DFT results

r²SCAN gives Na₉Be₃B₁₀O₂₁(BO₃) in R3, #146 a maximum longitudinal piezoelectric constant e33 of 0.29 C/m2, a largest d33 over all crystal orientations of 4.4 pC/N, a g33,max of 87.0 mV m/N, a largest shear piezoelectric strain constant of 9.3 pC/N, a minimum principal strain per unit electric field along the polar axis of 0.3 pC/N and a maximum e31,f of 0.42 C/m2.
r²SCAN+U predicts that BaBiFeTiO6 in Pmc21 has a maximum longitudinal piezoelectric constant e33 of 5.79 C/m2, a largest d33 over all crystal orientations of 67.6 pC/N, a largest shear piezoelectric strain constant of 132.3 pC/N, a dh of 33.0 pC/N, a minimum principal strain per unit electric field along the polar axis of -18.4 pC/N and a maximum e31,f of 4.35 C/m2.
GGA-PBEsol predicts that ScAl₃N₄ in Pmn2₁, #31 has a maximum longitudinal piezoelectric constant e33 of 2.23 C/m2, a largest d33 over all crystal orientations of 15.8 pC/N, a g33,max of 101.7 mV m/N, a largest shear piezoelectric strain constant of 17.7 pC/N, a dh of 3.5 pC/N and a highest piezoelectric coupling k² for thickness-longitudinal vibration of 15.6 %.
r²SCAN+U gives PbBiFeHfO₆ in R3, #146 a maximum longitudinal piezoelectric constant e33 of 4.82 C/m2, a largest d33 over all crystal orientations of 49.8 pC/N, a largest shear piezoelectric strain constant of 94.7 pC/N, a dh of 26.4 pC/N, a minimum principal strain per unit electric field along the polar axis of 5.4 pC/N and a maximum e31,f of 3.56 C/m2.